DFT results

Within DFT-r2SCAN, Mg₃Ir₃Si₈ [F4̄3m, No. 216] is found to have a permittivity at 633 nm (ε1) of 5.1 and a permittivity at 633 nm (ε2) of 20.
Ni₅Si₃ [C2/c, No. 15] was studied in DFT-r2SCAN, where its mean Bader basin volume (Ni) equals 11.0 Å³ and its mean Bader basin volume (Si) equals 11.4 Å³.
ScFe₄B₄ [P2₁/m, No. 11] was studied in DFT-r2SCAN, where its energy of formation equals -0.30 eV/atom.
Eu₅Si₃H [I422, No. 97] was studied in DFT-r2SCAN (remark: metallic, and in good metals electrons carry most of the heat), where its bulk over shear modulus equals 1.46, its longitudinal sound speed equals 3.66 km/s, its transverse sound speed equals 2.19 km/s, its mean sound speed equals 2.42 km/s, its Debye temperature equals 246 K and its minimum lattice thermal conductivity equals 0.52 W/(m K).
Within DFT-r2SCAN, Au₂ZrGe [P4/mmm, No. 123] is found to have a unscreened plasma energy of free electrons of 3.74 eV, a least unscreened plasma energy over polarisations of 3.02 eV, a lowest plasmon of 13.25 eV, a plasmonic quality −ε1/ε2 at 633 nm of 0.00, a sunlight absorbed by an opaque piece of 40 % and a daylight through a 10 nm film of 18 %.
Li₁₃Si₄ [Pbam, No. 55] was studied in DFT-r2SCAN, where its elastic constant (C44) equals 23.1 GPa, its elastic constant (C55) equals 25.5 GPa and its elastic constant (C66) equals 29.8 GPa.
Within DFT-r2SCAN, Mg₂Rh [I4/mmm, No. 139] is found to have a mean Bader basin volume (Mg) of 6.8 Å³ and a mean Bader basin volume (Rh) of 37.0 Å³.
Within DFT-r2SCAN, Pd₂PtSn₄ [C2/m, No. 12] is found to have a volume of 21.3 Å³/atom.
Within r2SCAN+rVV10, C2H4NaO6P [P2/c] is found to have an electron mass within layers of 4.2 m_e, an electron density of states mass of 5.9 m_e, an effective density of conduction states at 300 K of 3.6e+20 per cm³, a distance to the next conduction band of 0.00 eV, a hole mass of 12 m_e and a hole mass within layers of 14 m_e.
Within DFT-HSE06, AlHBr₄ [C2/c, No. 15] is found to have a computed least direct gap of 4.98 eV and a computed band gap with spin-orbit coupling of 4.91 eV.
CrMnFe₆ [R3̄m, No. 166] was studied in DFT-r2SCAN, where its states at the Fermi level equals 0.78 per eV per atom.
NdCu₉Sn₄ [I4/mcm, No. 140] was studied in DFT-r2SCAN (remark: 4f levels left out), where its computed band gap with spin-orbit coupling equals 0.00 eV.
Sc₄RuIr₂Sn [R3̄m, No. 166] was studied in DFT-r2SCAN, where its width of hyperbolic range equals 0.00 eV and its mean interband ε2 from 800 to 2500 nm equals 46.
Within DFT-HSE06, SnV₂(P₂O₇)₂ [P1, No. 1] is found to have a computed least direct gap of 3.20 eV and a computed band gap with spin-orbit coupling of 3.16 eV.
BaNiCuSb₂ [I4̄m2, No. 119] was studied in DFT-r2SCAN, where its quadrupole coupling size (Ni) equals 1.04 MHz, its highest NQR line (Ni) equals 0.518 MHz, its field gradient Vzz (Cu) equals -0.27 ×10²¹ V/m², its field gradient's asymmetry (Cu) equals 0.00, its quadrupole coupling size (Cu) equals 1.43 MHz and its highest NQR line (Cu) equals 0.714 MHz.
Within r2SCAN+rVV10, Tl₂AgCuCl₄ [I4̄2m, No. 121] is found to have an electron mass (in the ab plane) of 0.83 m_e and an electron mass (along c) of 0.20 m_e.
Within r2SCAN+U+rVV10, Cs₃CrCl₇ [P2₁/c, No. 14] is found to have a magnetisation of 0.069 T and a spin polarisation at Fermi level of 98 %.
Within r2SCAN+rVV10, Ba2AtBrF2 [P4mm] is found to have an energy of formation of -3.27 eV/atom.
Within r2SCAN+rVV10, Bi4As3Te [Pm] is found to have an electrons per atom (filled shells, Bi 6s) of 1.9, a band centre from the Fermi level (filled shells, Bi 6s) of -11.34 eV, an electrons per atom (filled shells, Bi 6p) of 2.7, a band centre from the Fermi level (filled shells, Bi 6p) of -3.83 eV, an electrons per atom (filled shells, As 4s) of 1.8 and a band centre from the Fermi level (filled shells, As 4s) of -10.98 eV.
CsTl₂NbS₄ [I4̄2m, No. 121] was studied in r2SCAN+rVV10, where its field gradient Vzz (Nb) equals 3.73 ×10²¹ V/m², its field gradient's asymmetry (Nb) equals 0.00, its quadrupole coupling size (Nb) equals 28.9 MHz, its highest NQR line (Nb) equals 4.81 MHz, its field gradient Vzz (S) equals -2.41 ×10²¹ V/m² and its field gradient's asymmetry (S) equals 0.91.
Within r2SCAN+rVV10, Cs₂Ag₂ZrS₄ [C222, No. 21] is found to have a volume of 28.6 Å³/atom.
Fr₄HgAs₂ [R3̄m, No. 166] was studied in r2SCAN+rVV10, where its volume equals 48.2 Å³/atom.
Within DFT-r2SCAN, LaTc₄Ge₂ [Cmmm, No. 65] is found to have a mean Bader basin volume (La) of 21.5 Å³, a mean Bader basin volume (Tc) of 16.1 Å³ and a mean Bader basin volume (Ge) of 19.6 Å³.
Within DFT-r2SCAN, Nb₃VMn₈ [P1, No. 1] is found to have a net moment of 0.00 μB/atom.